{"compound": "PtAgBi2O6", "space_group": "R3", "system": "neutral O vacancy (4-fold site), 30-atom cell, from the pure elements", "method": "DFT (PBEsol)", "E_form [eV]": 1.65}
{"compound": "alpha-strontium metasilicate", "system": "Y incorporated on the Sr sublattice (YSr) (site 1 of 2), 1 in 6", "method": "r2SCAN meta-GGA", "ΔE_sub [eV]": 1.89}
{"compound": "ordered Mg0.5Hg0.5PbSe2", "space_group": "#121", "method": "DFT (PBEsol)", "average electron effective mass [m0]": 0.32}
{"compound": "C15 Fe2Yb", "space_group": "#227", "system": "Zn incorporated on the Fe sublattice (ZnFe), 1 in 16", "method": "DFT (PBEsol)", "a [Å]": 7.016, "mean distance between the dopant and its 6 nearest neighbours [Å]": 2.564, "lattice volume change on a per-atom basis [%]": 1.617}